Calculated properties

compound & method & result \\
\hline
P6$_3$/mmc La (0001)/Pm$\bar{3}$m ScF$_3$ (110) interface & r2SCAN+rVV10 & shortest distance across the interface 2.42 Å; interfacial dipole -1.84 eV \\
I4/mmm Pt$_2$Si (112)/I4mm BaSrTi$_2$O$_6$ (100) [perovskite (110)] interface & r2SCAN+rVV10 & shortest distance across the interface 1.73 Å; interfacial dipole 1.61 eV \\
Fd$\bar{3}$m YRh$_2$ (111)/P6$_3$/mmc SrAgP (0001) interface, coincidence cell 2 & r2SCAN+rVV10 & shortest distance across the interface 2.24 Å; interfacial dipole -1.06 eV \\
Pnma CoB(001) on Pnma YAlO3(110) & r2SCAN+rVV10 & shortest distance across the interface 1.44 Å; interfacial dipole 1.74 eV \\
Fm$\bar{3}$m YH$_2$ (110)/I4/mmm Ba$_2$ZrO$_4$ (110) interface & r2SCAN+rVV10 & shortest distance across the interface 2.13 Å; interfacial dipole -0.187 eV \\
Fm$\bar{3}$m Au (100)/Pnma SrHfO$_3$ (010) interface & r2SCAN+rVV10 & shortest distance across the interface 2.36 Å; interfacial dipole 1.23 eV \\
P2$_1$/c MoO$_2$ (10$\bar{1}$)/R$\bar{3}$m Sb$_2$Te$_2$Se (0001) interface & r2SCAN+rVV10 & shortest distance across the interface 3.01 Å; interfacial dipole -0.0961 eV \\
P2$_1$2$_1$2$_1$ Ag$_2$GeO$_3$ (010)/P3$_2$21 SiO$_2$ (10$\bar{1}$0) interface & r2SCAN+rVV10 & shortest distance across the interface 1.63 Å; interfacial dipole -2.29 eV \\
Fd$\bar{3}$m LaNi$_2$ (110)/R$\bar{3}$c LaCuO$_3$ (01$\bar{1}$2) interface & r2SCAN+rVV10 & shortest distance across the interface 1.78 Å; work function of the film minus that of the substrate -3.74 eV \\
R$\bar{3}$c Zr$_3$O (10$\bar{1}$1)/Cmce LaOS (110) interface & r2SCAN+rVV10 & shortest distance across the interface 2.04 Å; interfacial dipole 1.23 eV \\
P4/mmm TaRu (101)/P4$_2$/mnm MgSb$_2$O$_6$ (100) interface & r2SCAN+rVV10 & shortest distance across the interface 2.06 Å; interfacial dipole -1.36 eV \\
P$\bar{6}$m2 NbN (10$\bar{1}$0)/I$\bar{4}$ Cu$_2$ZnSnSe$_4$ (100) interface & r2SCAN+rVV10 & shortest distance across the interface 3.22 Å; interfacial dipole 0.263 eV \\
P6$_3$/mmc Zr (0001)/I4/mcm KN$_3$ (101) interface, coincidence cell 2 & r2SCAN+rVV10 & shortest distance across the interface 2.01 Å; interfacial dipole 2.42 eV \\
P-3m1 NiTe2(0001) on Pm-3m HoMg(100) & r2SCAN+rVV10 & shortest distance across the interface 2.81 Å \\
Fd$\bar{3}$m LuIr$_2$ (111)/P6$_3$/mmc MoS$_2$ (0001) interface & r2SCAN+rVV10 & shortest distance across the interface 2.21 Å; interfacial dipole -0.792 eV \\
Pm-3m SmRh(100) on C2/m Zn2V2O7(111) & r2SCAN+rVV10 & shortest distance across the interface 2.23 Å; interfacial dipole -1.68 eV \\